DFT results

## monoclinic CuGaCrO4 (C2/c, #15)
r²SCAN+U results
spin-spiral stabilization energy relative to the most stable collinear configuration: 0.0 meV per magnetic atom
twist rate of the spin spiral: 0 ° per nm
angular deviation δθ from collinearity for the nearest twisted spin pair in the magnetic spiral: 0.00 degrees
relative reduction in the energy cost of a spin twist due to competing magnetic couplings: 55 %